We ran MACE-MPA-0+D3(BJ) (machine-learned potential) on a tellurium-for-iodine substitution (3-fold site) in Bi6PbPtI12 (#148) (1 of 24 replaced) and found that its substitution energy is 0.90 eV.

When the neutral cobalt vacancy in CoIr2Mo (#63) (relative to the pure elements, supercell of 32 atoms) is calculated with PET-OMat-S (machine-learned potential), the formation energy is 2.13 eV.

When a neutral Sn vacancy (next to 3 Se and 3 Sn) in Sn5Se4 (P21/c) (36-atom cell, Sn-rich) is calculated with TM (remark: doubtful: it includes the strain energy of another functional's geometry), the formation energy is 0.97 eV.

When a sheet of Mo2SSeTe2 (Cm) (1 layer) is calculated with r2SCAN meta-GGA, the calculated smallest direct gap is 1.479 eV.